DFT results

With PET-OMat-S (machine-learned potential), we obtain for CaScLi2Ga2 (space group P-3m1) (+4.5% biaxial strain in the (0001) plane) (remark: without LO-TO splitting) a highest optical phonon frequency at Γ of 332 cm^-1.
Calculations on Zn₂AuMgSe₄ (space group I-42m, #121) (under biaxial strain of +2.4% in the (001) plane) with PBEsol (remark: without LO-TO splitting) yield a highest optical phonon frequency at Γ of 275 cm^-1.
With WC, we obtain for tantalum monoarsenide (space group I4₁md, #109) (sheared by +4.5% between the [001] and [110] axes) a calculated E_g of 0.00 eV.
With HSE06, we obtain for GaAlB2P4 (space group Pm) (-2.4% biaxial strain in the (100) plane, other dimensions held) a calculated E_g of 0.90 eV.